Calculated properties

formula & symmetry & case & lab value & functional & remark & result \\
\hline
akimotoite (MgSiO3) & R-3 & -1% biaxial strain in the (0001) plane & - & PBEsol & - & mean electron effective mass 0.39 electron masses \\
Hg2Cd2SeSTe2 & Pmm2 & +0.5% biaxial strain in the (001) plane & - & Stillinger-Weber (force field) & - & energy relative to the unstrained cell 0.287 meV/atom; mean in-plane stress, positive in tension 0.303 GPa \\
LiTaO3 & Cmcm & - & LiTaO3 (R3c): smallest direct gap = 4.9 eV (298 K) & GW (G0W0@PBE) & - & computed smallest direct gap 5.726 eV \\
Mg₂SSe & P3m1 & - & - & PBE & - & formation energy -1.3 eV per atom \\
CuWO₄ & P1̄ & uniaxial strain ∥ [010]: +0.5% & - & MACE-MPA-0 (machine-learned potential) & - & energy relative to the unstrained cell 0.121 meV/atom; uniaxial stress, positive in tension 0.655 GPa \\
In2Ga3NAs4 & R3m & - & - & SevenNet-l3i5+D3(BJ) (machine-learned potential) & - & elastic constant C44 17.87 GPa; Poisson's ratio (Hill average) 0.333; Vickers hardness (empirical estimate) 3.355 GPa; longitudinal speed of sound in a polycrystal 3.998 km/s; transverse speed of sound in a polycrystal 1.999 km/s; elastic Debye temperature 236.6 K \\
TaNbP₂ & Imm2 & - & - & PBE & - & volume 16 Å³ per atom \\
Nb3TiO8 & Cmmm & - & - & SevenNet-0 (machine-learned potential) & - & volume 12 Å³ per atom \\
FeRhPdNi & Pmmm & - & - & SevenNet-0 (machine-learned potential) & doubtful: it relaxed to a cell whose proportions differ from the given one's by over 8% & volume 13 Å³ per atom \\
Al5As3Sb2 & Imm2 & - & - & SevenNet-0 (machine-learned potential) & without LO-TO splitting & highest zone-center phonon frequency 316 cm⁻¹ \\
Sr₂ZrNbO₆ & I4/m & -2.4% equibiaxial strain in (100) & - & PBEsol & - & computed band gap 0.0 eV \\
Li₂AuGa & F4̄3m & - & - & MACE-MPA-0 (machine-learned potential) & without LO-TO splitting & highest zone-center phonon frequency 372 cm⁻¹ \\